* monoclinic Mn<sub>3</sub>FePd<sub>6</sub> (space group Cm): DFT (r2SCAN) bulk modulus 152 GPa
* orthorhombic La<sub>2</sub>Ta<sub>3</sub>O<sub>8</sub>S<sub>2</sub> (space group Pnnm): DFT (r2SCAN) electronic permittivity 5.72, lowest optical vibration at Γ 57 cm⁻¹, highest vibration at Γ, with the longitudinal shift 932 cm⁻¹, lowest polar vibration 81 cm⁻¹, static birefringence 1.27